First-principles data

Within PBEsol, the (100) LaSbTe surface in No. 129 (thickness t = 4.4 Å) is found to have a mean NN distance of 3.035 Å, a film thickness measured between the outermost atomic centers of 3.746 Å and a smallest interatomic separation of 2.933 Å.
Within optB88-vdW, Sb substituting for Se (site 2 of 2) in Cd2Zn2Se3Te in Pmm2 (1 in 12) (remark: doubtful) is found to have a total spin magnetic moment of the cell of 0.108 μ_B and a largest local magnetic moment (spin contribution) of 0.017 μ_B.
Within rev-vdW-DF2, a sheet of NbWS2Se2 in Cm (1 layer) (remark: doubtful) is found to have an electron work function of 6.0 eV.
HfMoC in No. 156 was studied in PBE, where its formation energy from the elements equals -0.5 eV/atom.
Within r2SCAN, a neutral lithium vacancy (V_Li) in a sheet of LiOH (24-atom supercell) is found to have an electron work function of 5.2 eV.
Within PET-OMat-S (machine-learned potential), the neutral nitrogen interstitial (N_i) in B20 PtAl in No. 198 (32-atom host supercell, chemical potentials taken from the elemental phases) is found to have a formation energy of 2.5 eV.
Within PBEsol, arsenic at the sulfur position (As_S) (next to 4 Cd and 2 Sn) in Cd3SnS4 in No. 65 (6.25% As doping) is found to have a lattice parameter along the a axis of 7.724 Å, a unit cell dimension b of 10.94 Å, a cell length c of 3.881 Å, an average distance from the impurity site to the 6 nearest atoms of 2.733 Å and a volumetric strain based on volume per atom of -0.019 %.
Within SCAN, the (001) fcc Li surface (thickness t = 15.1 Å) is found to have a surface energy γ of 0.5 J/m².